Simulation summary

optB86b-vdW on r²SCAN geometries run on Ta5N6 [P63/mcm, hexagonal], interstitial iron (Fe_i) diffusion (remark: not checked against measurements; a lower path may be missing; may be a little too low, as the path may rely on the cell's periodic images) finished: migration energy in the (001) plane = 3.48 eV, upper-bound activation energy for migration in three dimensions = 6.14 eV, solution energy at the highest saddle point, relative to bulk Fe = 5.94 eV
r²SCAN ΔSCF run on amorphous InGaZnO_x (In/Ga/Zn molar ratio 3/1/2), O atom (of a hydroxyl; neighbours Ga at 1.89 Å (which has 5 O), In at 2.27 Å (5 O); H at 0.973 Å; 0.97 Å from the defect) at interstitial H (charge -1; as a hydroxyl; nearest metals Ga at 2.4 Å, Ga at 2.5 Å, In at 2.6 Å, In at 2.7 Å and Zn at 3.2 Å) (remark: a learned potential made the glass; it may ionize in a larger cell; metals trap two of the electrons, and in HSE06 such forms are almost never as stable as charge +1; without the cell's charged background, about 0.2 eV higher per unit of positive charge) finished: O 1s XPS binding energy shift vs. the mean over O atoms in the defect-free film = 1.46 eV
HSE06 run on (La,Gd):Hf0.5Zr0.5O2, tetragonal P42/nmc, 6.25% La plus 6.25% Gd cation-site substitution with compensating vacancies on 3.12% of O sites, relaxed lattice parameters and positions (zero stress), one Hf14Zr14La2Gd2O62 SQS, no configurational averaging (remark: the same calculation in r2SCAN+rVV10 missed its lab check; the tetragonal cell is distorted, and is tetragonal only on average) finished: ⟨ε^S⟩, static relative permittivity = 37.4, smallest principal static relative permittivity, strain-clamped = 23.8, intermediate principal static κ at fixed strain = 41.7, maximum principal static dielectric constant, strain-clamped = 46.8
LDA on r²SCAN+rVV10 geometries run on (0001)-oriented wurtzite-type Al0.67Sc0.33N between Ru(0001) electrodes at zero bias, 8 cation planes thick, ordered alloy with zigzag chains of the rarer cation, hcp Ru strained to fit the film, abrupt single-domain model, with 2/3 N added for each outermost cation at its top interface, polarized away from the top interface (remark: not checked against measurements) finished: top-contact Schottky barrier for electrons minus that of the stoichiometric contact = 0.87 eV
r²SCAN run on amorphous In-Zn oxide (In:Zn = 2:1), O atom (bonded to 4 In; 3.27 Å from the defect) at an O vacancy holding one H (charge +1; as H on metal; the missing O was bonded to 2 In and 2 Zn; nearest metals Zn at 2.2 Å, Zn at 2.3 Å, In at 2.3 Å, In at 2.6 Å and In at 3.0 Å) (remark: not checked against measurements; a learned potential made the glass; without the cell's charged background, about 0.2 eV higher per unit of positive charge; with the core hole its sign may differ) finished: ΔEB(O 1s, initial state) with respect to the pristine-film O average = -0.23 eV, initial-state O 1s core-level shift (CLS) from the same atom's binding energy in the pristine structure = 0.00 eV
r²SCAN-D4//ωB97X-D3(BJ) run on prereaction complex for gas-phase formation of Hf(NH2)4 and HI from Hf(NH2)3I and NH3 by protonolysis, multiplicity: singlet (remark: not checked against measurements) finished: enthalpy at 298 K with respect to the infinitely separated reactants = -64.1 kJ mol⁻¹
r²SCAN run on amorphous Ga-Zn-O with Ga:Zn = 1:2, Zn atom (bonded to 4 O; 3.82 Å from the defect) at interstitial H (charge -1; as a hydroxyl; nearest metals Zn at 2.4 Å, Zn at 2.4 Å, Ga at 2.5 Å, Zn at 2.9 Å and Zn at 3.1 Å) (remark: such values missed their lab check; a learned potential made the glass; metals trap two of the electrons, and in HSE06 such forms are almost never as stable as charge +1; includes a lasting rearrangement of the glass; the sign means little, as η is near 1) finished: ⁶⁷Zn NMR quadrupolar coupling parameter C_Q = 16.8 MHz, electric field gradient asymmetry parameter = 0.97
rev-vdW-DF2 run on NH2 adsorbate on molybdenum (321) with ethylbenzene preadsorbed at an areal density of 1.2 nm⁻², 1.67 nm² cell, PhEt: ethylbenzene (remark: this method missed its lab check on clean surfaces) finished: energy of formation from NH3(g) and H2(g) = -1.68 eV